Calculated properties

WHo₆O₁₂ (No. 148), at a temperature of 300 K / DFT (r2SCAN) / phonon frequency at which cumulative κ_lat reaches 50% of the total 51 cm⁻¹ / phonon frequency at which cumulative κ_lat reaches 90% of the total 145 cm⁻¹
ScCoSr₂PO₃ (No. 129), at a temperature of 300 K / DFT (r2SCAN) / phonon frequency at which cumulative κ_lat reaches 50% of the total 115 cm⁻¹ / phonon frequency at which cumulative κ_lat reaches 90% of the total 397 cm⁻¹
ZnY₂S₄ (No. 62), at a temperature of 600 K / DFT (r2SCAN) / phonon frequency at which cumulative κ_lat reaches 50% of the total 39 cm⁻¹ / phonon frequency at which cumulative κ_lat reaches 90% of the total 108 cm⁻¹
Ga₃CuP₂Se₂ (No. 115), at a temperature of 300 K / DFT (r2SCAN) / phonon frequency at which cumulative κ_lat reaches 50% of the total 39 cm⁻¹ / phonon frequency at which cumulative κ_lat reaches 90% of the total 106 cm⁻¹
Pd₂La₂AsPO₂ (No. 99), at a temperature of 300 K / DFT (r2SCAN) / phonon frequency at which cumulative κ_lat reaches 50% of the total 57 cm⁻¹ / phonon frequency at which cumulative κ_lat reaches 90% of the total 332 cm⁻¹
VAg₃Te₄ (No. 215), at a temperature of 300 K / r2SCAN+rVV10 / phonon frequency at which cumulative κ_lat reaches 50% of the total 16 cm⁻¹ / phonon frequency at which cumulative κ_lat reaches 90% of the total 44 cm⁻¹
GaGeAsSe (No. 156), at a temperature of 300 K / r2SCAN+rVV10 / phonon frequency at which cumulative κ_lat reaches 50% of the total 54 cm⁻¹ / phonon frequency at which cumulative κ_lat reaches 90% of the total 110 cm⁻¹
Y2RhSbO7 (Imma), at 300 K / DFT (r2SCAN) / phonon frequency at which cumulative κ_lat reaches 50% of the total 59 cm⁻¹ / phonon frequency at which cumulative κ_lat reaches 90% of the total 164 cm⁻¹
orthorhombic BaGe₂, at a temperature of 300 K / DFT (r2SCAN) / phonon frequency at which cumulative κ_lat reaches 50% of the total 31 cm⁻¹ / phonon frequency at which cumulative κ_lat reaches 90% of the total 63 cm⁻¹
TlErS2 (R-3m), at 300 K / r2SCAN+rVV10 / phonon frequency at which cumulative κ_lat reaches 50% of the total 64 cm⁻¹ / phonon frequency at which cumulative κ_lat reaches 90% of the total 130 cm⁻¹
Ca2PbAlF9 (P-1), at 300 K / r2SCAN+rVV10 / phonon frequency at which cumulative κ_lat reaches 50% of the total 54 cm⁻¹ / phonon frequency at which cumulative κ_lat reaches 90% of the total 306 cm⁻¹
SrNiS₂O₈ (No. 148), at a temperature of 600 K / r2SCAN+U / phonon frequency at which cumulative κ_lat reaches 50% of the total 67 cm⁻¹ / phonon frequency at which cumulative κ_lat reaches 90% of the total 218 cm⁻¹